First-principles data

* α-Al2O3 [R-3c], neutral Al vacancy (V(Al)), oxygen-rich, 40 atoms/cell: MACE-MPA-0 (machine-learned potential) energy of formation 3.69 eV
* SiGe [P-3m1], neutral Ge vacancy (V(Ge)) (next to 1 Ge and 3 Si), (0001)-oriented, in-plane biaxial strain of -1.2%, supercell size 32 atoms: PBEsol0 calculated electronic gap between occupied and empty levels 0.000 eV, maximum local spin moment 0.000 Bohr magnetons
* HfZrS4 [P2/m], free-standing 2D crystal, layer count 1: DFT (LDA) CBM depth below vacuum 5.55 eV
* In2NP (11-20) surface [P3m1], 7.6 Å thick film: PET-OMat-S (machine-learned potential) E_surf 0.40 J m⁻²
* Ga4P3N [P-43m]: DFT (r2SCAN) formation enthalpy -0.39 eV per atom
* InGaAl2N4 [Pm]: DFT-PBE unit-cell edge length a 5.304 Å, b-axis lattice constant 3.247 Å, c-axis length 5.661 Å, density 5.017 g/cm³, mean nearest-neighbour distance 1.940 Å, mean bond length at the Ga site for 4-fold coordination 1.965 Å
* Y3ScGaInN6 [Cm]: MACE-MPA-0 (machine-learned potential) formation enthalpy -1.10 eV per atom
* Pb5SSe2Te2 (11-20) surface [R3m], 6.6 Å thick film: DFT-PBEsol mean nearest-neighbour distance 2.798 Å, vertical distance between the film's topmost and bottommost nuclei 4.620 Å, shortest interatomic distance 2.531 Å
* HfZr3O8 [I-42m], neutral native O interstitial (O(i)), 24-atom simulation cell: HSE06@PBE calculated maximum gap around the Fermi energy 6.058 eV, calculated electronic gap between occupied and empty levels 6.058 eV
* rock-salt ZrN (110) surface, 4.8 Å thick film: DFT-PBE work function φ 3.06 eV; vs experiment: ZrN (Fm-3m): work function = 3.9 eV
* HfZr5C2N4 [Pm]: DFT (r2SCAN) electronic density of states near the Fermi level (within about 0.4 eV) 0.273 states/eV per atom, energy of mixing ΔE_mix (reference states: Hf3CN2 and Zr3CN2, both in space group P21/m) -0.699 meV/atom
* LaRu4P12 [Im-3], neutral native Ru interstitial (Ru(i)), 34-atom cell, μi = μi(pure element): PET-OMAD-S (machine-learned potential) energy of formation 1.30 eV
* MgCdZn2O4 [Amm2], (110) surface, 7.7 Å film: HSEsol calculated smallest valence-to-conduction band gap at the same k-point 1.947 eV
* InGaSe2 [P-6m2]: hybrid DFT (HSE06) calculated maximum gap around the Fermi energy 1.402 eV, calculated electronic gap between occupied and empty levels 1.402 eV
* FeNiB2 (100) surface [Pmn21], 4.6 Å thick film: DFT-PBEsol (remark: doubtful) mean nearest-neighbour distance 1.936 Å, vertical distance between the film's topmost and bottommost nuclei 3.150 Å, shortest interatomic distance 1.827 Å
* Co2NiSi6 (11-20) surface [P-3m1], 3.8 Å thick film: DFT (LDA) work function φ 4.97 eV
* AuCuAl4 [Cmme]: DFT (r2SCAN) electronic density of states near the Fermi level (within about 0.4 eV) 0.309 states/eV per atom
* 6H-SiC, P substituting for C (P(C)) (site 1 of 3), 1 out of 24: DFT-PBE (remark: doubtful: it includes the strain energy of another functional's geometry) energy of substitution 2.71 eV
* PtPdSi2 (100) surface [Pmn21], 7.1 Å thick film: vdW-DF-cx work function φ 4.70 eV
* Ga3SeS2 [C2/m]: PBE+D3(BJ) unit-cell edge length a 19.00 Å, b-axis lattice constant 3.663 Å, c-axis length 8.068 Å, density 4.313 g/cm³, mean nearest-neighbour distance 2.368 Å, conventional unit cell angle β 104.9 °
* HfPtSi [Pnma], (010) surface, 5.8 Å film: DFT-PBEsol E_surf 2.51 J m⁻²
* PbSe, (110) thin film, roughly 15 Å in thickness, outermost Pb sites occupied by Cd: LAK valence band maximum below the vacuum level 4.96 eV
* LaSiGeTaO8 (100) surface [I-4m2], 10.4 Å thick film: rSCAN valence band maximum below the vacuum level 7.22 eV
* PbSnSSe (11-20) surface [R3m], 6.3 Å thick film: revTPSS CBM depth below vacuum 3.86 eV